h-boron nitride, Be–vacancy defect pair (Be_B–V_B), at the measured lattice, charge -1, spin 1/2, about C1 symmetry, nucleus: B with 3 N at 1.42 to 1.50 Å, 4.08 Å from the atom with the most spin; HSE06 (remark: in a test radical the isotropic part was over 25% off the all-electron value); isotropic ¹¹B hyperfine coupling constant 9.05 MHz; b(¹¹B) (A∥ = a + 2b) 1.42 MHz